r2SCAN with HSE06 band edges predicts that Co incorporated on the Be sublattice in alpha-BeO (remark: less sure for a partly filled d or f shell; the carriers may be the host's own; a charge may not be stable; the host's gap may be too narrow; this method missed its lab check) has a transition level ε(2+/1+) measured from the VBM of 0.57 eV and a transition level ε(2+/1+) measured down from the CBM of 8.99 eV.

r2SCAN+rVV10 predicts that a Si atom (in Cl2HSi; bonded to H and 2 Cl, and to Si of the surface) of reacted SiHCl3 (split into Cl2HSi (on Si) and Cl (on Si)) on clean Si(100)-p(2×2) with buckled dimers (surface coverage 0.85 nm⁻²) (remark: other products may be lower) has a Si-H bond distance of 1.48 Å, a Si-Cl bond length (min) of 2.06 Å, a longest Si–Cl bond of 2.07 Å, a distance from Si to the surface Si atom it is bonded to of 2.33 Å and a Δz above the uppermost heavy atom of the adsorbate-free surface of 1.8 Å.

LAK on r2SCAN geometries predicts that interstitial H (charge 0; as H on metal; nearest metals Zn at 2.0 Å, Ga at 2.3 Å, Ga at 2.5 Å, Zn at 2.6 Å and Zn at 2.7 Å) in amorphous InGaZnO4 (remark: not checked against measurements; a learned potential made the glass; the structure isn't a minimum in HSE06; this form is never the stable one in HSE06) has an rms EPR linewidth ΔB_rms (whole pattern, In, Ga and H hyperfine structure) of 20.7 mT, a standard deviation of the full EPR spectrum due to In, Ga and H hyperfine splittings excluding the largest-contributing nucleus of 4.4 mT and a spin participation number divided by the number of atoms in the cell (N ≈ 170) of 0.027.

r2SCAN+rVV10 gives wurtzite AlN with Lu on 16.7% of the cation sites ((0001) film at -2% biaxial strain, one quasi-random Al40Lu8N48 cell, single domain) (remark: this method missed its lab check) an out-of-plane d33,f of a substrate-clamped film of 4.02 pm/V.

r2SCAN gives the Ir/Ir via interface, fcc (111) on both sides, with 6.9 O atoms/nm² at the interface (bottom-to-top order, close-packed directions parallel, both leads aligned) (remark: an idealized interface) a Q_Bader/A of the O of -5.8 e/nm².

PBEsol ΔSCF on HSE06 geometries gives an O atom (bonded to 2 Si at 1.62 to 1.63 Å with an angle of 148°; 3.0 Å from the defect's centre; 1.1 Å into the amorphous SiO2 from the interface) at a Si dangling bond (backed by three Si, a model of the Pb1 centre) with added F (charge 0; 0.2 Å into the Si from the interface) in a stack of model 3 of the SiO2/Si(001) interface (remark: atoms' shifts narrowly missed their lab check; one small model of the interface) an O 1s CLS vs. the same atom with the defect absent of -0.09 eV, an initial-state contribution to the O 1s core-level shift relative to the same atom without the defect of -0.13 eV and a final-state contribution to the O 1s core-level shift relative to the same atom without the defect of 0.04 eV.

ωB97M-V without VV10//ωB97X-D3(BJ) gives gaseous BiCl (name: bismuth monochloride) a magnitude of the dipole moment of 3.00 D.

PBE0-D3(BJ)//ωB97X-D3(BJ) predicts that the gas-phase dissociative electron attachment e⁻ + WO(NH2) → W(NH2)⁻ + O (remark: not checked against measurements) has a thermodynamic threshold (T = 0 K) of 6.83 eV.

r2SCAN+rVV10 predicts that the band of the symmetric P-H stretch of PH2 bonded to Ge (one mode per cell) at the reacting site after the step PH3(g) → PH2* + H* (at two bonded surface atoms (bare Ge and bare Ge)) on otherwise H-passivated (110) surface of Ge (1.4 nm² supercell) (remark: not checked against measurements; this method's intensities are noisy on Si and Ge, and weak ones by twofold or more; the product may have lower forms) has an infrared band strength per cell for out-of-plane polarisation of 0.6 km/mol.

HSE06 on r2SCAN geometries gives a Ga atom (bonded to 4 O; 3.34 Å from the defect) at an O vacancy holding two H (charge 0; as two H on metals; the missing O was bonded to 3 In and 1 Ga; nearest metals Ga at 1.9 Å, In at 2.3 Å, In at 2.6 Å, In at 2.6 Å and Ga at 3.3 Å) in amorphous 2:1:2 indium-gallium-zinc oxide (remark: such values missed their lab check; a learned potential made the glass; the sign means little, as η is near 1) a ⁷¹Ga C_Q of -21.5 MHz.

ωB97M-V//r2SCAN+rVV10 gives SiF4 adsorbed on bare monoclinic HfO2(-111) (coverage 0.76 per nm², intact) (remark: not checked against measurements; at best metastable, as a reacted form is lower in r2SCAN+rVV10) an adsorption energy, negative when adsorption is favourable of -2.14 eV.

transition-state theory on optB88-vdW//r2SCAN+rVV10 gives the reaction Hf(NMe2)4 → Hf(NMe2)3* + NMe2* (Hf(NMe2)4 = tetrakis(dimethylamido)hafnium) at a full inhibitor layer of 3-hexyne (bound by hexyne → C6H9* + ½ H2; 3.4 per nm²), less one molecule per cell, on bare tungsten(110) (supercell area 1.48 nm², p_gas = 10 Pa) (remark: not checked against measurements; with estimated vibrations) a common logarithm of the forward reaction rate coefficient (per second, from the adsorbed state) at 250 °C of -5.3.

transition-state theory on PBE0-D3(BJ) predicts that the gas-phase reaction SiH3(CF3) → SiH2 + CHF3 (remark: not checked against measurements) has a log10 of the high-pressure-limit rate constant in s⁻¹ at 200 °C of -18.4, a log10 of the high-pressure-limit rate constant in s⁻¹ at 300 °C of -12.8 and a log10 of the high-pressure-limit rate constant in s⁻¹ at 400 °C of -8.9.

r2SCAN on HSE06 geometries gives Cu incorporated on the Zr sublattice in monoclinic O2Zr (No. 14) (charge +1, spin 1, about C1 symmetry, nucleus: O with 3 Zr at 2.08 to 2.19 Å and 1 O at 2.30 Å, 4.96 Å from the atom with the most spin) (remark: a lower, rearranged state exists; in a test radical the isotropic part was over 25% off the all-electron value) an isotropic ¹⁷O HFCC of -27.8 MHz and an anisotropic ¹⁷O hyperfine coupling constant b (A∥ = a + 2b) of -20.3 MHz.

HSE06 on r2SCAN geometries predicts that an O vacancy (charge +1; the missing O was bonded to 3 Ga; nearest metals Ga at 1.7 Å, Ga at 1.8 Å, Ga at 2.3 Å, Ga at 3.4 Å and Ga at 3.4 Å) in non-crystalline Ga-Zn oxide of metal composition Ga:Zn = 5:1 (remark: not checked against measurements; a learned potential made the glass; this form is never the stable one in HSE06) has an rms EPR linewidth ΔB_rms (whole pattern, In, Ga and H hyperfine structure) of 85.2 mT, a standard deviation of the full EPR spectrum due to In, Ga and H hyperfine splittings excluding the largest-contributing nucleus of 13.5 mT and a spin participation number divided by the number of atoms in the cell (N ≈ 170) of 0.034.

r2SCAN ΔSCF gives an In atom (with a share of the trapped electrons; neighbours O at 2.06, 2.14, 2.20 and 2.28 Å; nearest metal In at 2.74 Å; 3.97 Å from the defect) at interstitial H (charge -1; as a hydroxyl; nearest metals In at 2.6 Å, Ga at 2.7 Å, In at 2.8 Å, In at 2.9 Å and In at 2.9 Å) in amorphous In-Ga-Zn oxide (In:Ga:Zn = 2:2:1) (remark: not checked against measurements; a learned potential made the glass; the structure isn't a minimum in HSE06; metals trap two of the electrons, and in HSE06 such forms are almost never as stable as charge +1; includes a lasting rearrangement of the glass; without the cell's charged background, about 0.2 eV higher per unit of positive charge) an In 3d core-level shift (CLS) from the mean In binding energy in the pristine film of -0.28 eV.